With r²SCAN, we obtain for Ti3Nb2Ge3 (P63/mcm) a bulk modulus of 149 GPa, a shear modulus of 67 GPa and a Young's modulus of 176 GPa.

Experimentally, LaCuO2 (R-3m) has a bulk modulus of 154 GPa (delafossite, powder, 298 K, 3rd-order Birch-Murnaghan fit, high-pressure XRD). With r²SCAN, we obtain for delafossite LaCuO2 (R-3m) a bulk modulus of 108 GPa, a shear modulus of 27 GPa and a Young's modulus of 75 GPa.

With r2SCAN+rVV10, we obtain for Ra2RuH6 (Fm-3m) a bulk modulus of 43 GPa, a shear modulus of 20 GPa and a Young's modulus of 53 GPa.

With r2SCAN+rVV10, we obtain for ZrGeSb (P4/nmm) a bulk modulus of 108 GPa, a shear modulus of 81 GPa and a Young's modulus of 195 GPa.

Calculations on ThAu3N (P4/nmm) with r²SCAN yield a bulk modulus of 118 GPa, a shear modulus of 29 GPa and a Young's modulus of 79 GPa.

With r2SCAN+rVV10, we obtain for LuInSe2 (R-3m) a bulk modulus of 45 GPa, a shear modulus of 27 GPa and a Young's modulus of 67 GPa.

With r2SCAN+rVV10, we obtain for Ca2HfZrSb2 (P-4m2) a bulk modulus of 68 GPa, a shear modulus of 40 GPa and a Young's modulus of 101 GPa.

Calculations on Na2Sc4Pd5 (I4/mmm) with r2SCAN+rVV10 yield a bulk modulus of 41 GPa, a shear modulus of 20 GPa and a Young's modulus of 52 GPa.